DFT results

## alpha-quartz SiO2 (P3221), interstitial O next to interstitial O, charge 0, C1 symmetry, atom: the other of the defect's two O, with 1 O as neighbours
r2SCAN results
Einstein wavenumber ν̃_E in the stiffest direction with the remaining atoms held fixed: 1145 cm⁻¹
Einstein wavenumber along the intermediate principal axis (all other atoms fixed): 313 cm⁻¹
lowest vibrational wavenumber from the single-atom partial Hessian (all other atoms frozen): 209 cm⁻¹

## polar Pca2₁ ZrO2 containing Gd on 12.5% of cation sites together with compensating O-site vacancies on 3.12% of O sites, film orientation (111), biaxial strain 0%, alloy model: one Zr28Gd4O62 SQS, domain state: single, tensor axes: 1 = long axis, 3 = P direction from the fluorite reference
PBEsol results
remark: not checked against measurements; a more distorted form of the stress-free polar phase is lower
elastic constant C44: 65 GPa
elastic constant C55: 62 GPa
elastic constant C66: 92 GPa

## reaction Mo(EtCp)2* + O* → Mo(cyclo[C(CHCH3)CHCHCHCH])(EtCp)* + OH* on Mo(110)
rev-vdW-DF2 results
remark: this method puts whole depositions too far uphill
reaction energy at infinite separation of the adsorbed species: 0.55 eV

## CCHCC(ads) on CoAl(110) with Al/Co termination
rev-vdW-DF2 results
minimum adsorbate–surface C–Co distance: 1.79 angstrom
minimum adsorbate–surface C–Al distance: 2.21 angstrom
longest C-C bond length in the adsorbate: 1.40 angstrom
internal C-H bond length of the adsorbate: 1.09 angstrom

## monoclinic HfO2(001) between Ti3AlC(001) electrodes, Ti atom (bonded to 1 C at 2.13 Å, 1 O at 2.41 Å and 4 Al at 2.76 to 3.10 Å; bonded to the added O; in the electrode's outer plane) at interstitial O (2.1 Å into the monoclinic HfO2(001) from the electrode's outer plane) in a stack
LAK ΔSCF on r2SCAN geometries results
remark: atoms' shifts narrowly missed their lab check; one small model of the interface; includes a wider rearrangement of the stack; the stack's own moments are left out
XPS binding energy of Ti 2p3/2 with respect to the Fermi level, calibrated to a single experimental line: 454.34 eV
Ti 2p XPS chemical shift from the mean line of the electrode interior in the defect-free stack: 0.22 eV

## Rh(111) (clean surface), I atom (in ISi; bonded to Si) of reacted SiI4 (split into ISi (on Rh) and 3 × I (on Rh)), at a coverage of 1.01/nm²
r2SCAN ΔSCF on r2SCAN+rVV10 geometries results
remark: not checked against measurements; other products may be lower
initial-state part of BE(I 3d5/2) + Φ(adsorbate-free surface) − BE(3d5/2 of Si-bonded I in SiI4 gas): 0.30 eV

## reduced-density amorphous InGaZnO4 (ρ = 4.75 g cm⁻³), Zn atom (bonded to 4 O; 2.87 Å from the defect) at an O vacancy holding one H (charge +1; as H on metal; the missing O was bonded to 2 In and 1 Zn; nearest metals In at 2.1 Å, Zn at 2.5 Å, In at 2.6 Å, Zn at 2.9 Å and Zn at 3.7 Å)
r2SCAN results
remark: such values missed their lab check; a learned potential made the glass
⁶⁷Zn quadrupolar coupling constant C_Q: 38.0 MHz
quadrupolar asymmetry: 0.44

## homogeneous gas reaction in which SnCl2 and BH3 swap ligands to yield SnHCl and BH2Cl
collision-limit rate theory on r2SCAN-D4//ωB97X-D3(BJ) results
remark: not checked against measurements; no saddle was found, and the real rate may be far lower
log10 of an upper bound on the high-pressure-limit rate coefficient in cm³ molecule⁻¹ s⁻¹ at 100 °C: -15.8
log10 of an upper bound on the high-pressure-limit rate coefficient in cm³ molecule⁻¹ s⁻¹ at 200 °C: -14.3
log10 of an upper bound on the high-pressure-limit rate coefficient in cm³ molecule⁻¹ s⁻¹ at 300 °C: -13.2
log10 of an upper bound on the high-pressure-limit rate coefficient in cm³ molecule⁻¹ s⁻¹ at 400 °C: -12.5

## Cl loss from AsH2Cl⁺ to give AsH2⁺ in the gas phase
ωB97M-V//ωB97X-D3(BJ) results
remark: not checked against measurements
reaction energy for dissociation at 0 K: 2.62 eV

## sinoite (disilicon dinitride oxide), interstitial H (H_i), charge -1, atom: N with 3 Si at 1.69 to 1.98 Å, 3.5 Å from the defect
HSE06 ΔSCF on r2SCAN geometries results
remark: such values missed their lab check
N 1s binding energy shift with respect to the pristine bulk: -1.68 eV

## the gas-phase dissociation ReO2Me → ReO2 + CH3
CCSD(T)//ωB97X-D3(BJ) results
remark: not checked against measurements; some of this molecule's thresholds have a large triples correction
bond dissociation energy at 0 K: 3.39 eV

## β-Si3N4(0001) with 6.0 F and 6.0 NH per nm², reaction Si* + F* + Si(CH3)3(OCH3)(g) → Si(OCH3)* + SiF(CH3)3(g) at a top Si atom (originally bonded to 3 N and 1 F), 1.50 nm² cell
RPBE//r2SCAN+rVV10 results
remark: not checked against measurements
reaction energy ΔE for taking up the ligand: 0.06 eV

## amorphous In-Ga-Zn oxide (In:Ga:Zn = 1:1:4), O atom (bonded to 1 Ga and 3 Zn; 3.03 Å from the defect) at an O vacancy (charge +2; the missing O was bonded to 2 In, 1 Ga and 1 Zn; nearest metals In at 1.9 Å, Zn at 2.0 Å, Ga at 2.4 Å, In at 2.6 Å and Zn at 3.2 Å)
r2SCAN results
remark: such values missed their lab check; a learned potential made the glass; the sign means little, as η is near 1
¹⁷O quadrupole coupling C_Q (eQV_zz/h): 2.79 MHz
quadrupolar asymmetry: 0.92

## TiN(100) (clean surface), reaction Mo(NtBu)2(NMe2)2 → Mo(NtBu)2(NMe2)* + NMe2* (Mo(NtBu)2(NMe2)2 = bis(tert-butylimido)bis(dimethylamido)molybdenum) at a full inhibitor layer of butanal (bound by butanal → C4H7O* + ½ H2; 5.6 per nm²), 1.78 nm² supercell
optB88-vdW//r2SCAN+rVV10 results
remark: not checked against measurements; from a constrained structure, not a true saddle; its electronic state is in doubt; the inhibitors move aside, over an unknown barrier
activation barrier from the adsorbed state: 4.65 eV

## zinc-blende gallium arsenide, substitutional Ge impurity at the As site (Ge_As)
DD-RSH-CAM results
remark: this charge state isn't settled
Ge–Ga nearest-neighbour bond length for charge +1: 2.40 angstrom
Ge dopant offset from the lattice site at q = +1: 0.04 angstrom

## Ta3N5 (Cmcm), Zn on Ta's site, on the 8f site with 6 N neighbours at a mean 2.09 Å
r2SCAN results
remark: this charge state isn't settled
Bader charge on Zn for defect charge state q = +1: 1.26 e
Bader charge on Zn for defect charge state q = 0: 1.26 e
Bader charge on Zn for defect charge state q = -3: 1.25 e

## wurtzite ZnO (P63mc), Ta on Zn's site, charge +3
HSE06 results
nearest-neighbor Ta–O distance (4 O atoms): 1.87 angstrom
Ta–O stretching force constant for the 4 nearest O neighbors: 25.8 eV/Å²

## initially bare α-Al2O3(0001), after adsorbing 2.9 HBr per nm², 1.37 nm² cell
RPBE//r2SCAN+rVV10 results
vacuum level offset between the modified and unmodified surfaces (modified minus unmodified), referenced to the bulk-like region of the slab: 1.94 eV

## gaseous Zr(C17H33N2Si2)(Me) (C17H33N2Si2 has SMILES CC(C)(C)[N-][Si](C)(C)c1cc[c-]([Si](C)(C)[N-]C(C)(C)C)c1), from the crystal with space group P21/c, 4 formula units per primitive cell
rev-vdW-DF2 results
permanent electric dipole moment (μ): 1.83 D
mean Zr–N bond distance: 2.129 angstrom
mean Zr–C bond distance: 2.441 angstrom

## the reaction cyclo[CH2CH2CHCHCH]* → CpH* + H* on Co/Si-terminated CoSi2(110)
r2SCAN+rVV10//rev-vdW-DF2 results
remark: the same calculation in rev-vdW-DF2 missed its lab check; the barrier may be too low, as DFT didn't follow the whole path
forward barrier E_a,fwd, referenced to the adsorbed reactant: 0.40 eV

## third transition state in the aqueous cleavage of the Ge-Sn bond of Ge(OH)3-SnH3 (a cluster model of GeSn) by F⁻, 3 further explicit waters, etchant at 1 mol/L, associative path; at this point: Ge-O forms
B3LYP-D4/C-PCM results
distance between the central Ge and the leaving Sn: 4.626 angstrom
imaginary frequency magnitude: 75 cm⁻¹
bond-forming Ge–O distance: 2.874 angstrom
angle of the bond being formed to the leaving-group bond: 55 °

## Ge(100)-(2×1), with one SH and one H on each dimer, and every SH on the same side of the row, recoil ejection of Ge(SH) from the surface, recoil group: whole Ge(SH), direction: outward normal, Ge-Ge bonds to surface: 3, depth of group's Ge below highest atom: 2.38 Å, cell: 1.28 nm², temperature: 0 K
r2SCAN results
remark: Bader's method divides the host's own bonds unreliably
initial Bader charge of the Ge recoil atom: 0.35 e
mean partial charge from Bader analysis on the germanium attached to it before momentum transfer: 0.08 e

## the reaction SiH3OC(CH3)(CHC(CH3)(O))* → acac* + SiH3* on Ru(10-15), acac: acetylacetonate
rev-vdW-DF2 results
remark: this method missed its lab check; it probably has a faster way to split; only an estimate, as no saddle converged; a reactant or product has no intact minimum
transition-state energy referenced to the vapour-phase reactant: -2.06 eV

## C2(ads) on RhAl(110) with Al/Rh termination
r2SCAN+rVV10//rev-vdW-DF2 results
remark: the same calculation in rev-vdW-DF2 missed its lab check
reaction energy of formation from gaseous CH4 and gaseous H2: 3.96 eV

## ordered Ga0.125Al0.875N (Cm), interstitial C (C_i), alloy with ordered site occupancies
HSE06 results
remark: a lower state may be missing; the host's gap may be too narrow; this method missed its lab check
acceptor level (-/0) above E_v: 3.53 eV
acceptor level (-/0) below E_c: 1.70 eV
double acceptor level (2-/-) above E_v: 4.40 eV
double acceptor level (2-/-) below E_c: 0.83 eV

## the gas-phase ion-pair formation e⁻ + SnH2(NHMe2) → SnH2⁻ + HNMe2⁺ + e⁻
ωB97M-V//ωB97X-D3(BJ) results
remark: not checked against measurements
thermodynamic threshold energy at 0 K: 8.08 eV

## gas-phase dissociative electron attachment e⁻ + AlMe2(CH2tBu) → AlMe(CH2tBu)⁻ + CH3
ωB97M-V//ωB97X-D3(BJ) results
remark: not checked against measurements
thermodynamic threshold energy at 0 K: 2.60 eV

## homogeneous gas reaction in which NbF5 and SiH2Cl2 swap ligands to yield NbClF4 and SiH2ClF
ωB97X-D3(BJ) results
distance between the newly bonded Nb and Cl atoms in the first product: 2.25 angstrom
first-product Mayer bond order for the newly created Nb–Cl bond: 1.12
Hirshfeld partial charge on the Nb atom of the first product: 1.06 e
r_Si–F (new bond in product 2): 1.59 angstrom
Mayer bond order of the new Si-F bond in the second product: 1.11
Hirshfeld charge on Si in the second product: 0.44 e

## reaction Ir(EtCp)(cod)(g) + 15/2 N2H4(g) → Ir(s) + 15 HCN(g) + 18 H2(g), cod: 1,5-cyclooctadiene
rev-vdW-DF2 results
remark: this method missed its lab check, putting depositions too far uphill
ZPE-uncorrected reaction energy (electronic energies only): 18.54 eV
thermodynamic driving force as ΔG of reaction at 200 °C, each gas at 1 bar: -3.08 eV
thermodynamic driving force as ΔG of reaction at 300 °C, each gas at 1 bar: -6.55 eV
thermodynamic driving force as ΔG of reaction at 400 °C, each gas at 1 bar: -10.08 eV

## gas-phase cleavage of the Y⁺–S bond in YS⁺ to give Y⁺ and S
ωB97M-V//ωB97X-D3(BJ) results
remark: not checked against measurements; a ground state's spin is unsure; spin-contaminated
reaction energy for dissociation at 0 K: 5.05 eV

## C (Fd-3m), interstitial N, charge 0, spin 1/2, about C2v symmetry, nucleus: C with 1 N at 1.27 Å and 2 C at 1.42 Å, with the most spin
DD-PBE0 on HSE06 geometries results
A_iso(¹³C): 82.2 MHz
axial component b of the carbon-13 hyperfine tensor (A∥ = a + 2b): 82.5 MHz
Voronoi spin population of the atom: 0.670 electrons

## molecule of O2 occupying an interstice in an amorphous oxide of In and Ga in the atomic ratio 1:5, net charge 0, triplet molecular O2, not bound to a metal through either O
r2SCAN results
remark: a learned potential made the glass
internuclear separation of the bonded O–O pair: 1.207 angstrom
ω_max of the defect (harmonic, host fixed): 1578 cm⁻¹
average partial charge of that oxygen from Bader analysis: -0.04 e